DFT results

Calculations on orthorhombic KLaAs (Imm2) (at a pressure of 4 GPa) with r²SCAN yield an a-axis lattice constant of 4.408 Å, a b-axis length of 4.742 Å, a c-axis length of 16.42 Å, a theoretical density of 4.894 g/cm³, a ⟨d$_{NN}$⟩ of 3.058 Å and a minimum distance from As to its nearest neighbors of 2.948 Å.
Calculations on monoclinic Hf$_4$ZrSSe$_9$ (Cm) with rev-vdW-DF2 yield a directionally averaged hole effective mass (harmonic mean) of 0.544 m_0.
Calculations on Ta3W2Nb3 (Imm2) (at 8 GPa) with DFT-LDA yield a near-Fermi-level density of states (DOS, window half-width ≈ 0.2 eV) of 1.010 states/eV per atom.
Calculations on Pt3Al (Cmmm) with DFT-LDA yield a near-Fermi-level density of states (DOS, window half-width ≈ 0.2 eV) of 0.479 states/eV per atom and a mean Fermi velocity ⟨v$_F$⟩ of 4.724 10⁵ m/s.
With GGA-PBEsol, we obtain for ScFe4Ga (F-43m) (spins tetrahedral) a ⟨d$_{NN}$⟩ of 2.498 Å.
Calculations on tetragonal MnFeGe$_2$ (P4/mmm) (ordered P4/mmm structure with 67% unlike-atom pairs) with BEEF-vdW yield a net spin moment of 0.17 Bohr magnetons per atom.
Calculations on Pb2STe (Cmmm) with r2SCAN+rVV10 (remark: doubtful: it includes the strain energy of another functional's geometry) yield a formation enthalpy of -0.59 eV per atom.
With r²SCAN, we obtain for tetragonal Ta$_5$Pd$_2$ (I4/mmm) (+3.6% strain along [100], no Poisson relaxation) (remark: doubtful) an E$_{strain}$ of 19.15 meV atom⁻¹.
With LC-ωPBE, we obtain for monoclinic C$_8$H$_{28}$F$_{10}$N$_4$O$_2$Ti$_2$ (P2$_1$/c) (remark: not the ground state) a calculated band-gap energy of 7.51 eV.
With r²SCAN, we obtain for rhombohedral Sc$_2$VAlO$_6$ (R3) an a-axis lattice constant of 5.141 Å, a c-axis length of 13.54 Å, a theoretical density of 4.241 g/cm³ and a ⟨d$_{NN}$⟩ of 1.955 Å.
Calculations on tetragonal Mo$_2$CrNiN (P4/mmm) with PBEsol+DMFT yield a calculated band-gap energy of 0.00 eV.
Calculations on monoclinic dipotassium tetrachlorozincate (C2/m) with GGA-PBEsol yield a B$_0$ of 18 GPa.
With GGA-PBEsol, we obtain for hexagonal MoNi$_5$ (P$\bar{6}$2m) (at a pressure of 15 GPa) a near-Fermi-level density of states (DOS, window half-width ≈ 0.2 eV) of 1.072 states/eV per atom.
Calculations on tetragonal tetraiodomethane (I$\bar{4}$2m) (+1.6% uniaxial deformation along [110]) with B3LYP yield a calculated band-gap energy of 2.35 eV.
Calculations on hexagonal TiWInC (P6$_3$mc) with GGA-PBEsol (remark: without LO-TO splitting) yield a top zone-centre optical mode of 695 1/cm.
With r2SCAN+rVV10, we obtain for tetragonal LiZrPdAl (P4$_2$/mmc) (remark: doubtful: it includes the strain energy of another functional's geometry) a ΔE relative to the F$\bar{4}$3m configuration of 154.7 meV atom⁻¹.